Calculated properties

Co2Pd2AsP [P4mm] was studied in r2SCAN, where its highest phonon energy equals 54 meV.
tetragonal Mg2Rh4GaSn [P4/mmm] was studied in PBEsol + spin-orbit coupling, where its highest phonon energy equals 42 meV.
CsCl-type YTl was studied in r2SCAN, where its highest phonon energy equals 20 meV.
Within r2SCAN, tetragonal SrIr2In2 [I4/mmm] is found to have a highest phonon energy of 27 meV.
Within PBEsol on HSE06 bands + spin-orbit coupling, electrons in AgAlTe2 [I-42d] is found to have a highest phonon energy of 41 meV.
Within r2SCAN, orthorhombic Sc2SiS [Cmcm] is found to have a highest phonon energy of 48 meV.
Within r2SCAN, orthorhombic V2B3 [Cmcm] is found to have a highest phonon energy of 120 meV.
orthorhombic Ti2VSi6 [C222] was studied in r2SCAN, where its highest phonon energy equals 55 meV.